Simulation summary

According to HSE06 on r2SCAN+rVV10 geometries, Al₀.₆₇Sc₀.₃₃N with 16.7% cation-site B doping in the layered-hexagonal (h-BN-type) phase, layers held planar (epitaxial constraint: wurtzite-phase (0001), biaxial strain -2%, single quasirandom configuration, Al₂₄Sc₁₆B₈N₄₈) (remark: this method missed its lab check) has a calculated VBM–CBM gap (counting any defect levels) of 3.05 eV.

According to harmonic transition-state theory on r2SCAN+rVV10//rev-vdW-DF2, the reaction C2* → 2 C* on Si-terminated PtSi(011) (axes b < a < c) (remark: the same calculation in rev-vdW-DF2 missed its lab check on barriers; the surface itself rearranges) has a log10(kf/s⁻¹) at 200 °C of -17.1, a log10(kf/s⁻¹) at 300 °C of -11.9, a log10(kf/s⁻¹) at 400 °C of -8.3 and a log10 of the reverse rate constant in s⁻¹ at 300 °C, per site at unit coverages of 3.1.

According to PBEsol on r2SCAN geometries, the extrinsic stacking fault (ESF) on (111) in Ag (space group Fm3̄m, cubic) (remark: not checked against measurements) has a planar fault energy of 25.7 mJ/m².

At the B2GP-PLYP-D3(BJ)//ωB97X-D3(BJ) level, the polar dissociation of an isolated AlF(OH)₂ molecule to Al(OH)₂⁺ and F⁻ by electron impact (remark: not checked against measurements; a structure keeps a stray imaginary mode) shows a thermochemical threshold at 0 K of 10.59 eV.

According to rev-vdW-DF2, SiI2CH2CHCH2 adsorbed on Si-terminated NiSi2(111) (remark: this method missed its lab check) has an E_f (vs. CH₄(g), SiH₄(g), HI(g), H₂(g)) of -0.29 eV.

At the rev-vdW-DF2 level, the reaction Rh(EtCp)* + O* → Rh(cyclo[C(CHCH3)CHCHCHCH])* + OH* on Rh(111) (remark: this method missed its lab check; the barrier may be too low, as DFT didn't follow the whole path) shows an E_act vs. separately adsorbed reactants of 1.04 eV.

According to ωB97M-V//ωB97X-D3(BJ), the polar dissociation of an isolated PtOCl molecule to PtO⁺ and Cl⁻ by electron impact (remark: not checked against measurements; a ground state's spin is unsure; spin-contaminated) has a thermochemical threshold at 0 K of 9.38 eV.

According to r2SCAN+rVV10 + harmonic transition-state theory on rescaled rev-vdW-DF2 geometries and vibrations, inward diffusion of P at the Al-terminated γ-TiAl(110) surface (indices of the four-atom cell, 1.5 P atoms/nm², from its most stable site on the surface to that up to 2.15 Å deep) (remark: not checked against measurements; the slab may have a lower magnetic state; the saddle leads to a state with a displaced host atom) has a base-10 logarithm of the rate constant in s⁻¹ at 200 °C of -12.3, a base-10 logarithm of the rate constant in s⁻¹ at 300 °C of -8.0 and a base-10 logarithm of the rate constant in s⁻¹ at 400 °C of -5.0.

At the HSE06 level, three-coordinate B bonded to three Si atoms in place of a dangling-bond C near the boundary between SiO₂ and the ±(0001) faces of 4H-SiC (4H-SiC(0001̄) C-face/SiO₂, interface no. 2, 0.9 Å on the semiconductor side) (remark: one site in one model; this method missed its lab check) shows an isotropic B-11 hyperfine coupling constant of the atom with the largest spin density, charge state +1 of 4.5 MHz.

According to r2SCAN+rVV10, a top Hf atom (originally bonded to already come out onto the surface, 6.3 Å from its site, and has 6 F) carrying 3 NMe2 (the surface has 3 F fewer) on fluorinated monoclinic HfO₂(1̄11) surface at a F coverage of 18.3 nm⁻² (rebuilt surface structure, A_cell = 1.31 nm²) (remark: the surface has many rebuilt forms, and lower ones may exist; the surface is metastable, as it has a lower form) has a Bader charge of the Hf atom of 2.51 e, a summed ligand Bader charge of -1.63 e, an outward displacement Δz of the hafnium atom of 0.10 Å, a shortest Hf–surface bond length of 2.27 Å and a number of remaining Hf–surface bonds of 3.

According to HSEsol, C on Al's site next to C on Al's site in α-Al2O3 (space group R-3c) (in its lowest form at each charge) (remark: not checked against measurements) has a charge-state transition level (3+/4+) referenced to the VBM of 0.02 eV, a d(ET − EV)/dp, +4/+3 level of -17 meV/GPa and a pressure coefficient of EC − ε(+4/+3) of 67 meV/GPa.

At the r2SCAN+rVV10 level, wz-AlN:Ca,Hf with 16.7% Ca and 16.7% Hf as percentages of all cation sites ((0001) layer biaxially strained by +2%, one Al₃₂Ca₈Hf₈N₄₈ quasirandom cell, no configurational averaging) shows an effective coordination number (ECN) of N of 3.5 and an average bond distance of N to its bonded neighbors of 1.960 Å.

According to RPBE on r2SCAN geometries, Au on Ta's site at the top of the slip by 1/2[1-11] on (110) in Ta (space group Im-3m) (remark: not checked against measurements) has an E_seg at the site nearest the fault plane, negative for binding of 0.084 eV and a segregation energy at the lowest-energy site near the fault (negative = bound) of 0.049 eV.

According to ωB97M-V//ωB97X-D3(BJ), the gas-phase dissociative ionization e⁻ + Nb(NtBu)F3 → Nb(NtBu)F2 + F⁺ + 2 e⁻ (remark: not checked against measurements) has a thermochemical threshold at 0 K of 23.58 eV.

According to rev-vdW-DF2//r2SCAN+rVV10, a neutral P atom on Si's site in bromine-covered silicon (001) 2×1 surface (surface supercell of 2.36 nm²) (remark: r2SCAN+rVV10 missed its lab check) has an energy of the atom in the sixth layer relative to the ninth layer of 0.00 eV and a segregation energy from the ninth atomic layer to the top atomic layer, with that site's Br gone to the gas as ½ Br2 (negative if favourable) of 0.57 eV.

At the r²SCAN level, interstitial H at the Σ3 (111)[1-10] symmetric tilt grain boundary in bcc Mo (one H atom per 0.17 nm² of boundary, pulled along its normal at 0 K with the lateral lattice held, 30-site bicrystal 4.5 Å across at its narrowest with boundaries 14 Å apart, strain counted from the clean bicrystal's length, tension positive) (remark: not fully relaxed) shows a σn at ε = 17.25% of 21.2 GPa and a σn at ε = 18% of 21.8 GPa.

According to r2SCAN-D4//ωB97X-D3(BJ), the gas-phase dissociation GeH2Et → GeH2 + C2H5 (remark: not checked against measurements) has a 0 K bond dissociation energy of 2.01 eV.

At the HSE06-D3//r2SCAN+rVV10 level, H2O adsorbed on bare bixbyite Y2O3(111) (coverage 0.52 per nm², reacted: split into OH (on Y) and H (on O), 1 O-H bond opened) (remark: other products may be lower) shows a reactive adsorption energy from the gas (negative if exothermic) of -2.35 eV.

At the r2SCAN with spin–orbit coupling + Boltzmann transport with a constant relaxation time level, Nb2 Se1 (space group C2/m, monoclinic) (structure optimized with r2SCAN, axes chosen so that a > c > b) (remark: the same calculation in r2SCAN missed its lab check on Hall coefficients for a constant mean free path) shows a directionally averaged low-field Hall coefficient R0 at T = 295 K of -5.93 ×10⁻¹⁰ m³/C.

At the RPBE//r2SCAN+rVV10 level, the reaction H(surface) + HF(g) → F(surface) + H2(g) on Si₀.₅Ge₀.₅(100)-(2×1) with one H per dimer atom, after F substitution of 4.9 H per nm² (cell area 1.23 nm²) (remark: r2SCAN+rVV10 missed its lab check on metals; a rebuilt layer, which a real surface needn't reach; one random arrangement of the alloy) shows a cumulative average reaction energy up to this coverage, starting from zero of -0.77 eV and an incremental reaction energy, averaged from 3.3 per nm² up to this coverage of -0.60 eV.

At the r2SCAN+rVV10 level, a free-standing (101) film of 12 cation layers cut from non-polar orthorhombic (Pbcn) HfO2 (indexed on a 4.9 × 5.7 × 5.2 Å cell, bare) (remark: not checked against measurements) shows a longitudinal surface stress along the 5.71 Å edge of the surface cell (negative if compressive) of 3.18 N/m, a tension-positive surface stress at right angles to the cell's 5.71 Å side of 5.73 N/m and a magnitude of the surface stress fxy (x along the 5.71 Å cell edge) of 0.13 N/m.

At the HSE06 (partly with r2SCAN force constants) + T-matrix and Boltzmann transport level, a H-on-N substitution in B1 N1 (space group F4̄3m, cubic) (q = +1, 1 unpaired spin, defect density 1e20 cm⁻³, without phonon-carrier scattering) (remark: the same calculation in r2SCAN missed its lab check on dopants that give free carriers; the defect's scattering is probably a little low; leaves out scattering by the defect's spin or reorientation; from a small supercell, whose images affect the defect strongly) shows a lattice thermal conductivity κL at 300 K including only the force-constant perturbation of the defect of 288 W m-1 K-1.

According to ωB97M-V/C-PCM//B3LYP-D4 with no outer waters and a literature proton hydration energy, the proton-assisted ligand exchange of aqueous [PtCl₃(OH)(H₂O)₂] with Cl⁻ ([PtCl₃(OH)(H₂O)₂] + Cl⁻ + H⁺ ⇌ [PtCl₄(H₂O)₂] + H₂O) (remark: not checked against measurements, and ωB97M-V/SMD's mean absolute error on binding constants is 8.1 log units) has a log K at 25 °C of 5.0.

At the rev-vdW-DF2 level, RuHCl(CO)₃ on Al-terminated RuAl(100) (remark: some starts fell apart, so it may be short-lived) shows a net charge of the adsorbed species by Bader analysis of -2.18 e, a ΔΦ_ads at an area of 1.07 nm² per adsorbate of 1.50 eV and a harmonic ν_max of the adsorbate of 2027 1/cm.